orthorhombic TlGdTi2O6 [Cmc2_1] | r²SCAN | bulk modulus K: 58 GPa
hexagonal Na2MgSn [P6_3/mmc] | r²SCAN | bulk modulus K: 26 GPa
ScMo2B6 [R-3m] | r²SCAN | bulk modulus K: 264 GPa
rhombohedral K2Mn2VO4(AsO4) [R3] | r²SCAN+U | bulk modulus K: 60 GPa
trigonal KLi2YP2 [P-3m1] | r²SCAN+rVV10 | bulk modulus K: 41 GPa
monoclinic CaBi2Ta2O9 [C2/m] | r²SCAN+rVV10 | bulk modulus K: 90 GPa
orthorhombic TiBeB [Imma] | r²SCAN | bulk modulus K: 180 GPa
monoclinic SbAs3O6 [Pc] | r²SCAN | bulk modulus K: 14 GPa